## Pb₄HfZr₃O₁₂ (#107)
SevenNet-0 (machine-learned potential) results
highest zone-centre vibration of the computed cell: 751.0 cm⁻¹

## rocksalt ZnO
PBEsol results
highest zone-centre vibration of the computed cell: 454.5 cm⁻¹

## rocksalt YbS
r²SCAN results
highest zone-centre vibration of the computed cell: 274.9 cm⁻¹

## CSi₅ (#38)
PET-MAD-S 1.6 (machine-learned potential) results
highest zone-centre vibration of the computed cell: 720.0 cm⁻¹

## ScInGaAlN₄ (#6)
PBE results
highest zone-centre vibration of the computed cell: 666.3 cm⁻¹
energy of mixing from In2GaAlN4 and Sc2GaAlN4 in the Pm structure: 5.192 meV/atom

## Ga₆TeSe₂S₃, 2D slab
MACE-MPA-0 (machine-learned potential) results
highest zone-centre vibration of the computed cell: 292.9 cm⁻¹

## Cd₃Hg₃SeS₂Te₃ (#8)
PBEsol results
highest zone-centre vibration of the computed cell: 261.9 cm⁻¹
energy of mixing from CdHgSeTe and CdHgSTe in the R3m structure: -0.630 meV/atom

## LiMgAg₂ (#123)
PET-OMat-S (machine-learned potential) results
highest zone-centre vibration of the computed cell: 304.2 cm⁻¹

## GeS, 2D slab
r²SCAN results
highest zone-centre vibration of the computed cell: 354.9 cm⁻¹

## half-Heusler ZrCoSb
PBE results
highest zone-centre vibration of the computed cell: 246.5 cm⁻¹

## SrTiO₃ (#160)
PBE results
highest zone-centre vibration of the computed cell: 803.3 cm⁻¹

## Cs₂Pd₂PtSe₄ (#69)
PBEsol results
highest zone-centre vibration of the computed cell: 250.8 cm⁻¹
energy of mixing from Cs2Pd3Se4 and Cs2Pt3Se4 in the Fmmm structure: -2.716 meV/atom

## Li₂CuAgS₂ (#115)
PBEsol results
highest zone-centre vibration of the computed cell: 428.1 cm⁻¹
energy of mixing from LiCuS and LiAgS in the P42/mmc structure: 5.21 meV/atom

## LaPtSb (#216)
PBEsol results
highest zone-centre vibration of the computed cell: 170.4 cm⁻¹

## MgBe5B4O12 (P2/m)
MACE-MPA-0 (machine-learned potential) results
highest zone-centre vibration of the computed cell: 1301 cm⁻¹

## PtSeS, 2D slab
PBEsol results
highest zone-centre vibration of the computed cell: 334.1 cm⁻¹

## MgCdGe₂P₄ (#82)
r²SCAN results
highest zone-centre vibration of the computed cell: 385.0 cm⁻¹
energy of mixing from CdGeP2 and MgGeP2 in the I-42d structure: -2.048 meV/atom

## Al3GaP4 (P-43m)
PBE results
highest zone-centre vibration of the computed cell: 425.9 cm⁻¹
energy of mixing from AlP and GaP in the F-43m structure: 1.478 meV/atom

## HfTiO4 (I41/amd)
LDA results
highest zone-centre vibration of the computed cell: 936.6 cm⁻¹

## YAl₂InN₄ (#65)
PW91 results
highest zone-centre vibration of the computed cell: 688.2 cm⁻¹

## CaAgP (#189)
PET-MAD-S 1.6 (machine-learned potential) results
highest zone-centre vibration of the computed cell: 259.5 cm⁻¹

## Hf₂GeSiO₈ (#44)
MACE-MPA-0 (machine-learned potential) results
highest zone-centre vibration of the computed cell: 839.8 cm⁻¹

## AlIn₃PAs₃ (#6)
MACE-MPA-0 (machine-learned potential) results
highest zone-centre vibration of the computed cell: 382.9 cm⁻¹
energy of mixing from In4PAs3 and Al4PAs3 in the Pm structure: 14.29 meV/atom

## ordered Al₀.₅Ga₀.₅P (#115)
r²SCAN results
highest zone-centre vibration of the computed cell: 437.4 cm⁻¹

## Ca2TeSe (P4/mmm)
PET-OMat-S (machine-learned potential) results
highest zone-centre vibration of the computed cell: 202.3 cm⁻¹
energy of mixing from CaSe and CaTe in the Fm-3m structure: 42.75 meV/atom

## CdHg₃S₂Te₂ (#35)
PBE results
highest zone-centre vibration of the computed cell: 228.1 cm⁻¹

## AlN (P-6m2)
r2SCAN+rVV10 results
highest zone-centre vibration of the computed cell: 906.3 cm⁻¹

## ordered AgBr₀.₅Cl₀.₅ (#123)
r²SCAN results
highest zone-centre vibration of the computed cell: 157.6 cm⁻¹
energy of mixing from AgCl and AgBr in the Fm-3m structure: 6.247 meV/atom

## SnSi₄Ge₂C₃ (#44)
GFN1-xTB (tight binding) results
highest zone-centre vibration of the computed cell: 770.5 cm⁻¹
energy of mixing from SnSi4Ge5 and SnSi4C5 in the Imm2 structure: 156.0 meV/atom

## Mg₆Zn₅In (#44)
PET-MAD-S 1.6 (machine-learned potential) results
highest zone-centre vibration of the computed cell: 285.6 cm⁻¹

## In2S2Te (C2)
PET-OMat-S (machine-learned potential) results
highest zone-centre vibration of the computed cell: 289.3 cm⁻¹

## ZnCd3Se4 (P-43m)
LDA results
highest zone-centre vibration of the computed cell: 205.1 cm⁻¹